{"compound": "Cs2TlInCl4", "space_group": "No. 10", "method": "r2SCAN+rVV10", "hole mass (along b) [m_e]": 2.2, "hole mass (at 8° from c) [m_e]": 3.2, "hole mass (at 8° from the normal to the bc plane) [m_e]": 3.9}
{"compound": "CaAcAlS4", "space_group": "No. 11", "method": "r2SCAN meta-GGA", "hole mass (along b) [m_e]": 0.35, "hole mass (at 18° from [101]) [m_e]": 2.9, "hole mass (at 6° from [10−1]) [m_e]": 4.6}